ZrSn3Se8 [P2/m]
functional: r²SCAN+D3(BJ)-ATM
remark: doubtful
density of states N(E) averaged over approximately E_F ± 0.4 eV: 0.127 states/eV per atom

Sn3TeSe3 [P21/m], V_Se^× (4-fold site), 28 atoms per supercell
functional: rev-vdW-DF2
density of states N(E) averaged over approximately E_F ± 0.4 eV: 0.354 states/eV per atom

Ga3In [P4mm], Ge_In, 1 out of 8
functional: DFT-PBEsol
density of states N(E) averaged over approximately E_F ± 0.4 eV: 0.396 states/eV per atom

AlPtFeHf [F-43m], V_Hf^×, 32 atoms per supercell
functional: hybrid DFT (HSE06)
density of states N(E) averaged over approximately E_F ± 0.4 eV: 0.378 states/eV per atom
spin polarisation of the electronic states near the Fermi level: 6.17 %
net spin magnetisation per cell: 14.27 μ_B
maximum spin magnetic moment on a single atom: 2.781 μ_B

Cu7P [Fm-3m], V_P^×, 32 atoms per supercell
functional: hybrid DFT (HSE06)
density of states N(E) averaged over approximately E_F ± 0.4 eV: 0.226 states/eV per atom

Pd2Ge3 [Pnma]
functional: HISS
density of states N(E) averaged over approximately E_F ± 0.4 eV: 0.167 states/eV per atom

Ti3Zr3Ge2P [P-62m], W_Ti, 1 out of 9
functional: DFT-PBEsol
density of states N(E) averaged over approximately E_F ± 0.4 eV: 0.589 states/eV per atom

AlB2-type ScB2, Sn_Sc, 1 out of 8
functional: r²SCAN+SOC
density of states N(E) averaged over approximately E_F ± 0.4 eV: 0.287 states/eV per atom

La4Te3S [R-3m], Y_La (next to 6 Te), 1 out of 16
functional: r²SCAN+SOC
density of states N(E) averaged over approximately E_F ± 0.4 eV: 0.606 states/eV per atom

Ga4AgAu3Sr2 [C222], Cu_Au (5-fold site), 1 out of 9
functional: DFT (r2SCAN)
density of states N(E) averaged over approximately E_F ± 0.4 eV: 0.429 states/eV per atom

Cu3AgPt [I4mm]
functional: r²SCAN+SOC
density of states N(E) averaged over approximately E_F ± 0.4 eV: 0.402 states/eV per atom

tetragonal RhSn<sub>2</sub> [I4/mcm], Re substituting for Sn, 1 in every 16 substituted
functional: DFT-PBEsol
density of states N(E) averaged over approximately E_F ± 0.4 eV: 0.512 states/eV per atom

VNb4TaN6 [R3], Vac_Ta^×, 48 atoms per supercell
functional: DFT (r2SCAN)
density of states N(E) averaged over approximately E_F ± 0.4 eV: 0.274 states/eV per atom

RhZr4Ge [I422], Y_Zr, 1 out of 16
functional: DFT (r2SCAN)
density of states N(E) averaged over approximately E_F ± 0.4 eV: 0.935 states/eV per atom

Sn3Ag4Se8 [R-3m], Ag_Sn^×, 30 atoms per supercell
functional: DFT-PBEsol
density of states N(E) averaged over approximately E_F ± 0.4 eV: 0.331 states/eV per atom

TiNiSi4 [C2/m]
functional: SG4
density of states N(E) averaged over approximately E_F ± 0.4 eV: 0.353 states/eV per atom

BiIn3Ag2 [Fmm2], Bi_In^× (next to 4 Ag, 3 Bi and 8 In), 36 atoms per supercell
functional: DFT (r2SCAN)
density of states N(E) averaged over approximately E_F ± 0.4 eV: 0.399 states/eV per atom

Pd4Mg3Sb [R-3m], V_Mg^× (14-fold site), 32 atoms per supercell
functional: r²SCAN-L
density of states N(E) averaged over approximately E_F ± 0.4 eV: 0.355 states/eV per atom

vacancy-ordered double perovskite RuK2Br6, Ru_Br^×, 36 atoms per supercell
functional: SCAN+rVV10
density of states N(E) averaged over approximately E_F ± 0.4 eV: 0.312 states/eV per atom
maximum spin magnetic moment on a single atom: 1.149 μ_B

RuUSb [P-62m], Ir_Ru (next to 3 Sb and 6 U), 1 out of 9
functional: DFT (r2SCAN)
density of states N(E) averaged over approximately E_F ± 0.4 eV: 0.847 states/eV per atom
spin polarisation of the electronic states near the Fermi level: 69.37 %
net spin magnetisation per cell: 20.49 μ_B
maximum spin magnetic moment on a single atom: 2.302 μ_B

Al3InAg12 [P4/mmm], V_Ag^× (site 4 of 5), 32 atoms per supercell
functional: DFT-PBEsol
density of states N(E) averaged over approximately E_F ± 0.4 eV: 0.326 states/eV per atom

Zn2Au2Mg3 [Cmmm], Au_Zn^×, 28 atoms per supercell
functional: DFT-PBEsol
remark: doubtful
density of states N(E) averaged over approximately E_F ± 0.4 eV: 0.269 states/eV per atom

Au4Pd5Mg4 [C2/m], Hg_Au (site 1 of 2), with 12.5% mercury
functional: TM
density of states N(E) averaged over approximately E_F ± 0.4 eV: 0.352 states/eV per atom

Ni3Ti-type Pt3Ti, Na_Pt (site 1 of 2), with 8.33% sodium
functional: HSE12s
remark: doubtful: the average over energy may be far from the value at the Fermi level itself, and can even change the other way
density of states N(E) averaged over approximately E_F ± 0.4 eV: 0.286 states/eV per atom